DFT results

A Zn atom (bonded to 4 O; 3.74 Å from the defect) at an O vacancy (charge 0; the missing O was bonded to 1 In, 1 Ga and 2 Zn; nearest metals Ga at 1.6 Å, Zn at 1.9 Å, Zn at 2.5 Å, In at 2.5 Å and Ga at 3.5 Å) in amorphous InGaZnO4 (cooled at 3 K/ps) was studied in r²SCAN (remark: not checked against measurements; a learned potential made the glass; with the core hole its sign may differ), where its Zn 1s BE shift (initial state only) vs. mean Zn BE of the defect-free film equals 0.19 eV and its initial-state Zn 1s core-level shift (CLS) from the same atom's binding energy in the pristine structure equals 0.04 eV.